With BEEF-vdW, we obtain for Ba$_2$RuZnO$_6$ in Fm-3m, no. 225 (remark: not the ground state) a magnetic moment of 0.2 μB per atom. With DFT-r2SCAN, we obtain for BaSrFe2O6 in P4/mmm (+4.5% shear strain between [001] and [100]) a magnetic moment of 0.8 μB per atom.